Simulation summary

## amorphous SiO2 with a surface OH concentration of 4.1 × 10¹⁴ cm⁻², etch step (*O)3SiF + PF5(g) → (*O)2SiF2 + *OPF4 (PF5 breaking the Si-O back bond), cleavage of the 1.61 Å bond of the Si initially coordinated by F at 1.56 Å and O at 1.61, 1.62 and 1.63 Å, cell area 1.45 nm²
r2SCAN+rVV10 results
remark: one patch of a glass that a learned potential made; one site of one small amorphous model; the surface is metastable, as it has a lower form
new Si-F bond length in the product: 1.56 Å
new O-P bond length in the product: 1.56 Å